Compound, Space group, Case, Functional, Result
intermetallic ScZr3Ni2, "Fmm2, orthorhombic", "wavelength: 633, thickness: 10", GGA-PBEsol, yellowness b* 4; chroma C* 4; share of sunlight that a flat surface absorbs 34 %; transmittance of daylight through a film 10 nm thick 21 %; width of the hyperbolic range of photon energy 0.00 eV; contrast of the reflectance between polarisations at 633 nm 9 points
potassium sodium rhenium hydride KNaReH9, "P-62m, hexagonal", -, r2SCAN+rVV10, net moment 0.0 μB per atom
cubic CsSnBr3, -, -, r²SCAN, electronic permittivity by r2SCAN 6.82
scheelite-type LiBiF4, -, -, r2SCAN+rVV10, net moment 0.0 μB per atom
potassium mercury scandium selenide KHgScSe3, "Cmcm, orthorhombic", -, HSE, calculated band gap 2.1 eV
MgCdPtO4, Imma, -, HSE, calculated band gap 2.7 eV
β-TeO2, -, -, "r2SCAN with independent particles and HSE06's gap, where absorption reaches 1 per μm", photon energy at which absorption reaches 1 per μm 3.70 eV
HfO(C4O4), "P4/m, tetragonal", -, r2SCAN+rVV10, volume 14 Å³ per atom